DFT results

| Crystal | Symmetry | Case | Theory | Result |
|---|---|---|---|---|
| C4Mo3NbTa4 | Pm | - | r2SCAN meta-GGA | a 4.821 Å; b-axis lattice constant 3.099 Å; length of lattice vector c 10.73 Å; ρ 11.94 g/cc; average nearest-neighbor distance 2.150 Å; cell angle beta (conventional cell) 90.24 deg |
| Li2CdZnP2 | R3m | -1.5% uniaxial strain along [1-100] | DFT (PBE) | a 4.158 Å; length of lattice vector c 20.70 Å; ρ 4.038 g/cc; average nearest-neighbor distance 2.513 Å; shortest Li–neighbor distance in the first coordination shell 2.493 Å; distance from Li to its farthest first-shell neighbor 2.983 Å |
| CuH3K | I4/mcm | uniaxial strain ∥ [110]: +1.2% | DFT (PBEsol) | a 5.650 Å; length of lattice vector c 6.962 Å; ρ 3.159 g/cc; shortest K–neighbor distance in the first coordination shell 2.667 Å; distance from K to its farthest first-shell neighbor 2.825 Å; mean transverse strain ε_trans -0.677 % |
| Co6Ge3Si3Ti | P3m1 | - | DFT (PBE) | a 4.954 Å; length of lattice vector c 7.570 Å; ρ 7.261 g/cc; average nearest-neighbor distance 2.391 Å |